{"compound": "hexagonal Hf", "space_group": "No. 194", "system": "B_i migration", "method": "r²SCAN+rVV10 on rescaled r²SCAN geometries", "remark": "the same calculation in r2SCAN missed its lab check on diffusivities", "E_m (3D diffusion, without ZPE) [eV]": 2.20, "ZPE-corrected 3D migration barrier (ZPE from r2SCAN) [eV]": 2.16}
{"compound": "hexagonal titanium aluminum nitride (Ti2AlN)", "space_group": "No. 194", "system": "C_i migration, stable configuration: substitutional C on the N sublattice plus the ejected N atom", "method": "r²SCAN+rVV10 on rescaled r²SCAN geometries", "remark": "not checked against measurements; the lowest interstitial has a host atom off its site, which may take a high barrier to reach; in the undisturbed crystal it would dissolve less, bind to vacancies more strongly and perhaps move faster; reaching this path from the most stable site may cost more", "E_m (3D diffusion, without ZPE) [eV]": 4.73, "ZPE-corrected 3D migration barrier (ZPE from r2SCAN) [eV]": 4.70}